Calculated properties

According to M05, W2Mo2SeTe7 (Cm) has a calculated VBM–CBM gap of 1.91 eV.
At the PBEsol+DMFT level, ZrMn6AlIn4Sn (P-6m2) shows a calculated VBM–CBM gap of 0.00 eV.
According to PBEsol0, Be2Si2NAs3 (C2, no. 5) has a calculated VBM–CBM gap of 2.09 eV.
According to HSE06+D3(BJ), PtTeSe4 (C2/m, no. 12) has a calculated VBM–CBM gap of 0.00 eV.
Measurements on bulk ScBr3 (R-3) find an optical gap of 3.5 eV (p to d band edge, approximate, optical absorption). At the HSE06+D3 level, a two-dimensional crystal of scandium bromide (R-3, no. 148) (3 ML) (remark: doubtful: the cell may not be fully relaxed) shows a calculated VBM–CBM gap of 4.45 eV.
At the HSE level, RhNiSi4 (R-3m, no. 166) shows a calculated VBM–CBM gap of 0.00 eV.
At the GGA-PBEsol level, a (010) film of MgNi5 (about 11 Å thick) shows a calculated VBM–CBM gap of 0.00 eV.
According to HSE, Fe3Co2Pt4Ni (Pmm2, no. 25) has a calculated VBM–CBM gap of 0.00 eV.